Simulation summary

Within LDA, Bi4As2Se3S (space group Cm) (remark: doubtful: the gap is so narrow that the bands may be crossed or inverted) is found to have a calculated min. direct gap of 0.203 eV.

La1 P1 S1 Sr1 (space group R3m) was studied in r2SCAN+SOC, where its conduction-band effective mass equals 0.39 m0.

S2 Sn1 Sr1 (space group P4/mmm) was studied in PBEsol, where its bulk modulus K equals 58 GPa.

InGaBP3 (space group P3m1) was studied in PET-OMat-S+D3(BJ) (machine-learned potential), where its Hill-averaged shear modulus GH equals 28.98 GPa, its modulus of elasticity (Hill average) equals 78.38 GPa, its elastic stiffness coefficient c11 equals 133.6 GPa, its elastic stiffness coefficient c12 equals 54.36 GPa, its elastic stiffness coefficient c13 equals 56.22 GPa and its elastic stiffness coefficient c33 equals 211.7 GPa.

Within r²SCAN, Ge5 Se4 Te1 (space group I4/mmm) is found to have an enthalpy of formation of -0.09 eV per atom.

Ag5Pd (space group P-62m) was studied in HSE06, where its volume equals 17.2 Å³/atom.

Within r²SCAN, Ca2 H4 Pt1 (space group I4/mmm) is found to have an enthalpy of formation of -0.72 eV per atom.

Ag1 Ni5 (space group P4/mmm) was studied in PBEsol, where its lowest zone-centre optic mode frequency (negative when imaginary) equals 90.19 cm⁻¹.

Br2 Cs1 I1 (space group P63/mmc) was studied in PBEsol, where its orientationally averaged effective hole mass (harmonic average) equals 1.811 m0, its elastic stiffness coefficient c11 equals 8.38 GPa, its elastic stiffness coefficient c12 equals 6.18 GPa, its elastic stiffness coefficient c13 equals 5.75 GPa and its elastic stiffness coefficient c33 equals 9.59 GPa.

TiTa2W (space group P4/mmm) was studied in SevenNet-l3i5 (machine-learned potential), where its volume equals 17.2 Å³/atom.

Within HSE06, Au1 Hf1 Zn1 Zr1 (space group P4mm) (remark: doubtful: it includes the strain energy of another functional's geometry) is found to have an enthalpy of formation of -0.32 eV per atom.

Within N12, LiGaSe2 (space group I-42d) is found to have a conduction-band effective mass of 0.25 m0.

Within HSE06, SrLiAuGeS2Se2 (space group P1) is found to have an orientationally averaged effective hole mass (harmonic average) of 0.486 m0.

Within HISS, Ni5 P1 Te2 (space group I4/mmm) (on the lattice of Ni5AsTe2) is found to have a calculated Eg of 0.00 eV.

β-WP2 (+2% biaxial strain in the (001) plane, other dimensions held) was studied in HISS, where its D(E) averaged from about 0.2 eV below to about 0.2 eV above EF equals 0.143 states/eV per atom, its E_strained − E_unstrained equals 18.89 meV per atom and its half-trace of the in-plane stress tensor (compression negative) equals 10.01 GPa.

Sc2PdCu (space group P4/mmm) (on the lattice of Sc2PdAg) was studied in HSE06, where its D(E) averaged from about 0.2 eV below to about 0.2 eV above EF equals 0.623 states/eV per atom and its avg. Fermi velocity vF equals 5.629 10⁵ m/s.